Computed values

When a two-dimensional structure of Zn2PBr is calculated with PBEsol (remark: doubtful), the EA is 3.71 eV.

We ran HSE06 on a two-dimensional structure of MoSeS (molybdenum sulfide selenide) (remark: doubtful) and found that its EA is 3.86 eV.

We ran PBEsol on a sheet of SnYSbTe4 (on the lattice of SnBiSbTe4) (remark: doubtful) and found that its EA is 5.23 eV.

We ran vdW-DF on a two-dimensional structure of Mg2SiSe6S and found that its EA is 4.66 eV.

We ran HSE06 on a two-dimensional structure of GaSe (gallium selenide) (isotropic in-plane strain of +4%) and found that its EA is 4.08 eV.

We ran PBE on a two-dimensional structure of Ga3Te2Se (isotropic in-plane strain of +1.5%) (remark: doubtful) and found that its EA is 3.96 eV.

When a sheet of GaCl3 (on the lattice of ScCl3) is calculated with r2SCAN, the EA is 4.38 eV.

We ran revPBE on a sheet of Sn3V2O8 (+3.6% biaxial strain in its plane) and found that its EA is 3.04 eV.

We ran LDA on a sheet of SnPbSSe (remark: doubtful: the k-points may have missed a band edge, or a crossing of bands) and found that its EA is 3.04 eV.

We ran PBE on a two-dimensional structure of Al3Se2S and found that its EA is 3.91 eV.

We ran PBEsol on a two-dimensional structure of Hf2SnS6 and found that its EA is 5.50 eV.

When a two-dimensional structure of GeSe (germanium selenide) is calculated with PW91, the EA is 3.46 eV.

When a two-dimensional structure of Bi2SSeTe (isotropic in-plane strain of +0.75%) is calculated with PBEsol (remark: doubtful), the EA is 4.77 eV.

We ran HSE06 on a two-dimensional structure of CoCl2 (cobalt chloride) and found that its EA is 3.97 eV.

We ran WC on a two-dimensional structure of ordered Sn0.5Ge0.5O (uniaxial strain of +1.2% parallel to the shortest primitive vector) and found that its EA is 2.53 eV.

We ran PBEsol on a sheet of CdPb3O4 (remark: doubtful) and found that its EA is 2.33 eV.

We ran PBE on a sheet of GeBi2STe3 (remark: doubtful) and found that its EA is 5.25 eV.

We ran PBE on a two-dimensional structure of HfZrAs2I2 (remark: doubtful) and found that its EA is 3.60 eV.

We ran PBEsol+D3 on a two-dimensional structure of ordered In0.5Ga0.5Se (remark: doubtful) and found that its EA is 4.28 eV.

When a two-dimensional structure of PbO (lead(II) oxide) (-2.4% in-plane uniaxial strain perpendicular to the shortest lattice vector) is calculated with r2SCAN, the EA is 1.88 eV.

When a two-dimensional structure of Cd2ZnCl6 (isotropic in-plane strain of +2.4%) is calculated with r2SCAN+D3(BJ), the EA is 3.28 eV.

We ran r2SCAN on a sheet of MoO3 (-2% biaxial strain in its plane) and found that its EA is 6.92 eV.

We ran LAK on a sheet of InSbSTe2 (on the lattice of BiSbSTe2) (remark: doubtful) and found that its EA is 5.44 eV.

We ran PBEsol on a two-dimensional structure of WCrO6 (remark: doubtful) and found that its EA is 6.94 eV.

When a two-dimensional structure of GeTe (germanium telluride) is calculated with LDA, the EA is 3.61 eV.

When a two-dimensional structure of WSSe is calculated with r2SCAN (remark: doubtful), the EA is 3.96 eV.

We ran PBE on a two-dimensional structure of CrBr3 (chromium tribromide) and found that its EA is 4.80 eV.

When a two-dimensional structure of CaSn3O4 (lattice parameters set to PbSn3O4 values) is calculated with HSE06@PBE (remark: doubtful), the EA is 3.33 eV.

When a sheet of InSe is calculated with r2SCAN, the EA is 4.27 eV.

When a sheet of SnSe2 is calculated with LDA, the EA is 5.39 eV.

We ran revPBE on a two-dimensional structure of InCl (indium(I) chloride) and found that its EA is 2.31 eV.

When a two-dimensional structure of PbSnI6 (isotropic in-plane strain of +1.2%) is calculated with LDA, the EA is 5.52 eV.